Calculated properties

Compound	System	Method	Remark	Result
bare W(110) surface	surface W atom (bonded to 10 W, and to B of the adsorbate; level with the adsorbate-free surface's top heavy atom) beside the adsorbed product of the step BH3 → BH2* + H*, coverage 0.88 per nm²	PBEsol ΔSCF on r2SCAN+rVV10 geometries	its lab check passed, but had no case like this; the product may have lower forms	W 4f7/2 core-level binding energy (CLBE, Fermi-level reference, aligned to one measured peak) 31.23 eV; tungsten 4f7/2 core-electron binding energy shift (ΔCEBE) from the same level in the substrate -0.16 eV
4H-carborundum	interstitial Cu, 4H polytype, charge +1	HSE06 (partly with r2SCAN force constants) + T-matrix	not checked against measurements; the defect's scattering is probably a little low; a charged defect's resonance can depend on the cell's size; from a small supercell, whose images affect the defect strongly	first (lowest) phonon-scattering resonance frequency, from phase shifts, whether sharp or broad 5.0 THz
NH2* → NH* + H* over Rh(211) with a NH precoverage of 9.4 per nm²	1.07 nm² cell	harmonic transition-state theory on optB88-vdW//rev-vdW-DF2	the same calculation in rev-vdW-DF2 missed its lab check on clean surfaces' barriers	decadic logarithm of the forward rate coefficient in s⁻¹ at 200 °C -3.3; decadic logarithm of the forward rate coefficient in s⁻¹ at 300 °C -0.5; decadic logarithm of the forward rate coefficient in s⁻¹ at 400 °C 1.5; base-10 logarithm of the per-site reverse rate constant in s⁻¹ at 300 °C and unit coverages 5.9
β-ZrF4(100) slab	ligand transfer F* + Al(CH3)3 → CH3* + AlF(CH3)2, which hands CH3 to a top Zr atom (originally bonded to 6 F), 1.54 nm² cell	r2SCAN+rVV10	this method missed its lab check on barriers; a higher saddle may lie on the way; a lower path may exist; a more strongly bound state lies off this path	largest cumulative energy rise from any state to a later one on the reaction and desorption pathway 1.96 eV